First-principles data

Sc4HfNi5 (P4/mmm) / r²SCAN / number of electrons in occupied 3d states per Sc atom: 1.9 / mean energy of the filled scandium 3d states measured from the Fermi level: -2.22 eV / number of electrons in occupied 5d states per Hf atom: 3.2 / mean energy of the filled hafnium 5d states measured from the Fermi level: -2.89 eV / number of electrons in occupied 3d states per Ni atom: 8.9 / mean energy of the filled nickel 3d states measured from the Fermi level: -2.19 eV
Ca3Ge5 (P-62m, no. 189) / r²SCAN / number of electrons in occupied 4s states per Ge atom: 1.5 / mean energy of the filled germanium 4s states measured from the Fermi level: -8.47 eV / number of electrons in occupied 4p states per Ge atom: 3.2 / mean energy of the filled germanium 4p states measured from the Fermi level: -2.79 eV
Tl3Th2PuTe6 (C2/m, no. 12) / r2SCAN+rVV10 / number of electrons in occupied 6s states per Tl atom: 1.9 / mean energy of the filled thallium 6s states measured from the Fermi level: -6.16 eV / number of electrons in occupied 6p states per Tl atom: 1.0 / number of electrons in occupied 6d states per Th atom: 2.6 / number of electrons in occupied 5f states per Th atom: 0.5 / mean energy of the filled thorium 5f states measured from the Fermi level: -2.54 eV
Pt8Cu2Ga (C2/m, no. 12) / r²SCAN / number of electrons in occupied 5d states per Pt atom: 9.0 / mean energy of the filled platinum 5d states measured from the Fermi level: -3.41 eV / number of electrons in occupied 3d states per Cu atom: 9.7 / mean energy of the filled copper 3d states measured from the Fermi level: -2.35 eV / number of electrons in occupied 4s states per Ga atom: 1.2 / mean energy of the filled gallium 4s states measured from the Fermi level: -7.80 eV
TlPuO(AsO4) (C2/c) / r2SCAN+U / number of electrons in occupied 5f states per Pu atom: 4.8 / normalized first moment of the occupied Pu 5f projected density of states about the VBM: -1.32 eV / number of electrons in occupied 4s states per As atom: 0.5 / normalized first moment of the occupied As 4s projected density of states about the VBM: -9.04 eV / number of electrons in occupied 4p states per As atom: 1.2 / normalized first moment of the occupied As 4p projected density of states about the VBM: -5.54 eV
EuSbO4 (P21/c, no. 14) / r²SCAN / number of electrons in occupied 5d states per Eu atom: 1.1 / normalized first moment of the occupied Eu 5d projected density of states about the VBM: -3.00 eV / number of electrons in occupied 4f states per Eu atom: 6.2 / normalized first moment of the occupied Eu 4f projected density of states about the VBM: -0.94 eV / number of electrons in occupied 5s states per Sb atom: 0.7 / normalized first moment of the occupied Sb 5s projected density of states about the VBM: -8.42 eV
Sc10Ga3As3 (P-62m, no. 189) / r²SCAN / number of electrons in occupied 4s states per As atom: 1.6 / mean energy of the filled arsenic 4s states measured from the Fermi level: -11.62 eV / number of electrons in occupied 4p states per As atom: 4.0 / mean energy of the filled arsenic 4p states measured from the Fermi level: -3.63 eV
Mg3RhIr2Sn3 (P-62m, no. 189) / r²SCAN / number of electrons in occupied 4d states per Rh atom: 8.6 / mean energy of the filled rhodium 4d states measured from the Fermi level: -2.72 eV / number of electrons in occupied 5d states per Ir atom: 8.4 / mean energy of the filled iridium 5d states measured from the Fermi level: -2.36 eV / number of electrons in occupied 5s states per Sn atom: 1.5 / mean energy of the filled tin 5s states measured from the Fermi level: -7.95 eV
Ce5Zr2O12 (C2/m, no. 12) / r2SCAN+U / number of electrons in occupied 2p states per O atom: 4.8 / mean energy of the filled oxygen 2p states measured from the Fermi level: -4.00 eV
Y2TiPt4Ga3 (P-4m2) / r²SCAN / number of electrons in occupied 4d states per Y atom: 1.9 / mean energy of the filled yttrium 4d states measured from the Fermi level: -2.70 eV / number of electrons in occupied 3d states per Ti atom: 2.8 / mean energy of the filled titanium 3d states measured from the Fermi level: -2.17 eV / number of electrons in occupied 5d states per Pt atom: 8.9 / mean energy of the filled platinum 5d states measured from the Fermi level: -3.97 eV
LaCrTiO6 (P-31c, no. 163) / r2SCAN+U / number of electrons in occupied 5d states per La atom: 1.0 / normalized first moment of the occupied La 5d projected density of states about the VBM: -3.35 eV / number of electrons in occupied 4f states per La atom: 0.2 / normalized first moment of the occupied La 4f projected density of states about the VBM: -2.25 eV / number of electrons in occupied 3d states per Cr atom: 3.8 / normalized first moment of the occupied Cr 3d projected density of states about the VBM: -3.98 eV
NbNi6Ga (P-6m2) / r²SCAN / number of electrons in occupied 4p states per Ga atom: 2.6 / mean energy of the filled gallium 4p states measured from the Fermi level: -4.27 eV
SrSbS2F (P4/nmm, no. 129) / r2SCAN+rVV10 / number of electrons in occupied 5s states per Sb atom: 1.9 / normalized first moment of the occupied Sb 5s projected density of states about the VBM: -8.81 eV / number of electrons in occupied 5p states per Sb atom: 2.0 / normalized first moment of the occupied Sb 5p projected density of states about the VBM: -3.92 eV / number of electrons in occupied 3p states per S atom: 4.8 / normalized first moment of the occupied S 3p projected density of states about the VBM: -2.72 eV
Ni12In3Sb (P4/mmm, no. 123) / r²SCAN / number of electrons in occupied 5s states per Sb atom: 1.6 / mean energy of the filled antimony 5s states measured from the Fermi level: -10.83 eV / number of electrons in occupied 5p states per Sb atom: 3.5 / mean energy of the filled antimony 5p states measured from the Fermi level: -5.34 eV
Ba12Pd5Ag (C2/m, no. 12) / r2SCAN+rVV10 / number of electrons in occupied 5p states per Ba atom: 6.0 / mean energy of the filled barium 5p states measured from the Fermi level: -14.38 eV / number of electrons in occupied 4d states per Pd atom: 9.7 / mean energy of the filled palladium 4d states measured from the Fermi level: -3.04 eV / number of electrons in occupied 4d states per Ag atom: 9.9 / mean energy of the filled silver 4d states measured from the Fermi level: -5.38 eV
Zr4RhPt (Cmmm, no. 65) / r²SCAN / number of electrons in occupied 4d states per Zr atom: 3.0 / mean energy of the filled zirconium 4d states measured from the Fermi level: -1.87 eV / number of electrons in occupied 4d states per Rh atom: 8.3 / mean energy of the filled rhodium 4d states measured from the Fermi level: -2.79 eV / number of electrons in occupied 5d states per Pt atom: 8.9 / mean energy of the filled platinum 5d states measured from the Fermi level: -4.13 eV